Simulation summary

| formula | symmetry | case | method | root-mean-square displacement of Zn along one axis at 298 K by r2SCAN [Å] |
|---|---|---|---|---|
| Zr3Ag4Zn2 | Cccm | - | r²SCAN+rVV10, harmonic | 0.089 |
| Zn₃Au₂Y | #191 | element: Zn | r²SCAN, harmonic | 0.131 |
| wurtsalt ZrZnN₂ | - | element: Zn | r²SCAN, harmonic | 0.084 |
| ZnLa₃Si₂ | #62 | - | r²SCAN+rVV10, harmonic | 0.106 |